Within r2SCAN, K3Ca2TaO6 [C2/m] is found to have a bulk modulus B0 of 85 GPa. Within r2SCAN, ScTi4N5 [I4/m] is found to have a bulk modulus B0 of 278 GPa.